Computed values

Formula & Symmetry & Theory & ΔH_f [eV atom⁻¹] \\
\hline
ReBaO₄Cl & Pmn2₁ & r2SCAN & -2.39 \\
Mg2FeIrP2 & Ibam & r2SCAN & -0.51 \\
Sc₄SbTe₃ & Cmmm & r2SCAN+rVV10 & -1.27 \\
In₃PdNb₁₂ & Pmmm & r2SCAN & -0.08 \\
CoSc₄As & Pnma & r2SCAN & -0.62 \\
Al₆Zr₂Sc & P6/mmm & r2SCAN & -0.50 \\
Sr4Pd3Ag & Pmm2 & r2SCAN & -0.54 \\
Mn₂Y₂C₃ & C2/m & r2SCAN & -0.35 \\
Zr₂ScAs & Cmcm & r2SCAN & -0.80 \\
AlScMgO₄ & Imma & r2SCAN & -3.35 \\
AuSb2Xe2F12 & P-1 & r2SCAN+rVV10 & -1.96 \\
CuCo₃Y₄ & Pmm2 & r2SCAN & -0.09 \\
Cs8Au3Br4F & R-3m & r2SCAN+rVV10 & -1.42 \\
PuCaLiCl₆ & P3̄1c & r2SCAN+rVV10 & -2.48 \\
YNd₂Li₃Se₆ & C2/m & r2SCAN & -1.93 \\
Al₉Pt₃Sr & R32 & r2SCAN & -0.79 \\